formula, system, method, remark, result
an isolated pair of neutral F and Rb atoms, "lowest electronic state found, head-on collision, by centre-of-mass energy", scalar-relativistic Hartree-Fock, not checked against measurements, closest-approach distance at 1 eV 1.658 angstrom; closest-approach distance at 3 eV 1.573 angstrom; closest-approach distance at 10 eV 1.375 angstrom; closest-approach distance at 30 eV 1.122 angstrom; closest-approach distance at 100 eV 0.869 angstrom; closest-approach distance at 300 eV 0.661 angstrom
Se(SiH3) + Cl channel of gas-phase Se(SiH3)Cl dissociation, -, r2SCAN-D4//ωB97X-D3(BJ), not checked against measurements, bond dissociation energy D_0 2.54 eV
amorphous Ga2O3 (a-Ga2O3), "Ga atom (neighbours O at 1.83, 1.89, 1.93, 2.02 and 2.07 Å; nearest metal Ga at 2.90 Å; 5.22 Å from the defect) at an O vacancy (charge +1; the missing O was bonded to 3 Ga; nearest metals Ga at 1.9 Å, Ga at 2.3 Å, Ga at 2.5 Å, Ga at 2.7 Å and Ga at 2.9 Å)", HSE06 on r2SCAN geometries, not checked against measurements; a learned potential made the glass; the structure isn't a minimum in HSE06; this method's Ga and In couplings were 30 to 70% too small in two measured radicals; the isotropic part lacks core polarization; this form is never the stable one in HSE06, "Ga-69 isotropic HFCC 43.0 MHz; principal hyperfine parameter Aii(⁶⁹Ga), smallest by absolute value 41.9 MHz; principal ⁶⁹Ga hyperfine coupling constant of intermediate magnitude 42.2 MHz; principal ⁶⁹Ga hyperfine coupling constant of largest magnitude 44.8 MHz"
"a 2-atom Cu cluster on bare TiN(111), ending in Ti", "lowest form found, unreacted with the surface", RPBE, the same calculation in r2SCAN+rVV10 missed its lab check; the program warned about an electronic state; the slab's magnetism may be an artefact, "cluster binding energy per atom vs. separated adatoms on the surface (positive = bound) 0.07 eV; energy cost of splitting off one atom as an isolated adatom 0.14 eV; energy per atom relative to the bulk metal -0.13 eV; cohesive energy per atom of the adsorbed cluster, including its bonding to the surface, vs. free atoms (positive = bound) 3.17 eV"
cleavage of the GeCl2–PH3 bond in gas-phase GeCl2(PH3), -, r2SCAN-D4//ωB97X-D3(BJ), not checked against measurements, bond dissociation energy D_0 0.45 eV
gaseous POCl2, name: dichlorooxophosphorus, ωB97X-D3(BJ), -, distance between the phosphorus and oxygen atoms 1.466 angstrom; distance from central P to ligand Cl 2.022 angstrom; angle Cl-P-Cl 103 deg; Cl-P-O bond angle 115 deg
dissociative ionization of gaseous CCl2 into CCl + Cl⁺ + 2 e⁻ by electron impact, -, r2SCAN-D4//ωB97X-D3(BJ), -, 0 K thermochemical threshold energy 16.38 eV
surface step Al(CH3)2* + TiI4* → Al(CH3)2I* + TiI3* on the aluminum-terminated (110) face of Al3Ti, -, harmonic transition-state theory on rev-vdW-DF2, "this method missed its lab check on barriers; the saddle is only one stage's, and another may be higher; DFT didn't follow the whole path; further bonds break past the saddle", log10 of the forward reaction rate per site in s⁻¹ at unit coverages and 200 °C 9.7; log10 of the forward reaction rate per site in s⁻¹ at unit coverages and 300 °C 10.1; log10 of the forward reaction rate per site in s⁻¹ at unit coverages and 400 °C 10.3
low-density amorphous InGaZnO4 (4.75 g/cm³), "Zn atom (bonded to 4 O; 2.71 Å from the defect) at an O vacancy holding one H (charge -1; as H on metal; the missing O was bonded to 3 In; nearest metals In at 1.6 Å, In at 1.9 Å, In at 2.1 Å, Zn at 3.0 Å and Zn at 3.3 Å)", HSE06 on r2SCAN geometries, "such values missed their lab check; a learned potential made the glass; it may ionize in a larger cell; metals trap two of the electrons, and in HSE06 such forms are almost never as stable as charge +1", C_Q(⁶⁷Zn) 38.4 MHz
"lone O2 molecule on a substrate-free, pristine SiO2 sheet with the hexagonal bilayer structure", -, r2SCAN+rVV10, -, ΔZPVE at the translocation transition state (free gas as reference) 0.049 eV
amorphous In-Zn oxide (In:Zn = 1:3), "interstitial H (charge 0; as H on metal; nearest metals Zn at 1.6 Å, Zn at 1.7 Å, Zn at 2.8 Å, In at 2.9 Å and Zn at 3.4 Å)", r2SCAN, not checked against measurements; a learned potential made the glass; the structure isn't a minimum in HSE06; this form is never the stable one in HSE06, "square root of the second central moment of the full EPR spectrum due to In, Ga and H hyperfine interactions 9.0 mT; second-moment width √M2 of the full In, Ga and H ESR hyperfine envelope omitting the nucleus with the largest share of M2 7.0 mT; unpaired-spin participation ratio relative to the cell size (about 150 atoms) 0.086"
gas-phase reaction HfCl4(AsH3) → HfCl4 + AsH3, -, PBE0-D3(BJ), not checked against measurements, bond dissociation energy at 298 K (as an enthalpy) 31.9 kJ mol⁻¹; molar reaction entropy Δ_rS_m at 298 K and 1 bar 133 J/(mol K)
O vacancy in the vicinity of the a-Al2O3/a-HfO2 interface, "interface 2, depth 3.0 Å into a-HfO2, 2 hafnium neighbors", HSE06, one site in one model, total spin magnetic moment (q = +2) 0.00 μ_B; shortest Hf–Hf internuclear distance across the vacancy with defect charge q = +2 4.46 angstrom
a-In-Ga-O (cation ratio In:Ga = 1:1), "O atom (bonded to 3 In and 1 Ga; 2.99 Å from the defect) at an O vacancy holding two H (charge 0; as two H on metals; the missing O was bonded to 1 In and 2 Ga; nearest metals Ga at 1.9 Å, Ga at 2.0 Å, In at 2.2 Å, In at 3.2 Å and Ga at 3.2 Å)", r2SCAN, not checked against measurements; a learned potential made the glass; with the core hole its sign may differ, "initial-state ΔBE(O 1s) vs. the O mean in the defect-free film 0.43 eV; initial-state contribution to the O 1s binding energy shift, referenced to the same atom with no defect present -0.14 eV"
ferroelectric orthorhombic zirconium(IV) oxide, point defect Re(Zr), G0W0 from r2SCAN + r2SCAN relaxation energies, "spin-orbit coupling matters here, and is left out; less sure for a partly filled d or f shell; a charge may not be stable; the host's gap may be too narrow; not converged with the cell's size; not checked against measurements", triple acceptor level (-3/-2) above Ev 4.63 eV
gas-phase reaction AlHI2 → AlI2 + H, -, CCSD(T)//PBE0-D3(BJ), not checked against measurements, enthalpy change for the reaction at 298 K 336.8 kJ mol⁻¹
one gallium atom on free-standing monolayer 1H-MoS2 with oxygen in place of one sulfur of the upper face, -, HSE06+rVV10 on r2SCAN+rVV10 geometries, the same calculation in r2SCAN+rVV10 missed its lab check, "adsorption energy at the most stable site, relative to the isolated atom (positive = bound) 1.98 eV; ETS (through-sheet penetration, free atom = 0) 3.19 eV; most favourable site energy, adatom on the perfect sheet taken as zero -0.47 eV; ΔETS for passing through the sheet (ref. adatom on pristine sheet) 4.69 eV"
the reaction SiCl2* → SiCl* + Cl* on Si-terminated TaSi2(10-12), -, harmonic transition-state theory on r2SCAN+rVV10//rev-vdW-DF2, the same calculation in rev-vdW-DF2 missed its lab check on barriers; the saddle is mainly another motion than the bond's breaking, log10 k_fwd (s⁻¹) at 200 °C 9.2; log10 k_fwd (s⁻¹) at 300 °C 9.7; log10 k_fwd (s⁻¹) at 400 °C 10.0; log10 of the reverse reaction rate per site in s⁻¹ at unit coverages and 300 °C 3.0; reactive sticking coefficient at 300 °C (log10) 0.0
wurtzite Al0.75Sc0.25N alloyed with B at 2.08% of the cation sites, "stress-free, single Al35Sc12BN48 special quasirandom structure, collective polarization reversal through the hexagonal-BN-like intermediate", LDA, not checked against measurements, activation barrier for ferroelectric switching 83.5 meV per formula unit; energy difference between the reversed and initial states at fixed dopant positions 0.3 meV per formula unit
H on the O site of o-Hf0.5Zr0.5O2 sandwiched between TiN(111) electrodes having 5.6 more O per nm², "mixed Hf/Ti site (2 Hf, 3 Ti), 1.9 Å from the electrode's outermost plane at interface 1, 6.3×10¹³ cm⁻²", PBEsol, one site in one model; not checked against measurements, "E_f(EF,electrode) relative to molecular H2 and molecular O2 5.03 eV"
OH⁺ + AlCl(OH) + 2e⁻ fragmentation channel of gas-phase AlCl(OH)2 under electron impact, -, r2SCAN-D4//ωB97X-D3(BJ), not checked against measurements, 0 K thermochemical threshold energy 18.25 eV
the aqueous half-reaction [Sn(OH)5(H2O)]⁻ + 2 H⁺ + 2 e⁻ ⇌ [Sn(OH)3]⁻ + 3 H2O, -, ωB97M-V/SMD//B3LYP-D4 with 12 explicit outer waters plus a DLPNO-CCSD(T) correction found without them, the method's mean absolute error on like measurements is 0.09 V, E°_red (vs. SHE) 0.02 V
alpha-germanium, "point defect Ge(i), at the measured lattice, charge +1, spin 1/2, about Cs symmetry, nucleus: Ge with 4 Ge at 2.44 to 2.46 Å, 3.39 Å from the atom with the most spin, mean of 2 alike", HSE06, this charge is never the stable one; the isotropic part lacks core polarization, "principal HFCC A(⁷³Ge), smallest in magnitude -9.14 MHz; intermediate-magnitude principal value of the ⁷³Ge hyperfine tensor -9.66 MHz; germanium-73 hyperfine interaction along the principal axis of strongest coupling -10.4 MHz"
pristine W(110), "reaction Ru(tmm)(CO)3 → C7H5O3Ru* + H* (by C-H scission; Ru(tmm)(CO)3 = tricarbonyl(trimethylenemethane)ruthenium) at a full inhibitor layer of 3-hexyne (bound by hexyne → C6H9* + ½ H2; 3.4 per nm²), 1.48 nm² periodic slab, gas held at 10 Pa", transition-state theory on r2SCAN+rVV10, not checked against measurements; assumes that the H is carried off; the top may be a constrained point on the way into the layer; with estimated vibrations, "log10 of the site-normalized net reaction rate in s⁻¹ at 150 °C, with competing channels neglected -32.9; log10 of the site-normalized net reaction rate in s⁻¹ at 250 °C, with competing channels neglected -27.3; log10 of the site-normalized net reaction rate in s⁻¹ at 350 °C, with competing channels neglected -23.4"